TiNbSi4 in F222, orthorhombic by PBE → atomic volume 14.5 Å³ per atom